Calculated properties

Compound; Space group; Case; Method; Remark; Quadrupole coupling constant e²qQ/h of ⁷⁵As [MHz]; Spin density integrated over the atom's Voronoi cell [electrons]
zinc-blende gallium arsenide; F-43m, No. 216; V_As-Si_Ga complex, charge +1, spin 1/2, about Cs symmetry, nucleus: As with 1 Si at 2.39 Å and 3 Ga at 2.48 to 2.49 Å, 2.39 Å from the atom with the most spin, mean of 2 alike; PBEsol on HSE06 geometries; this charge is never the stable one; 50.9; 0.050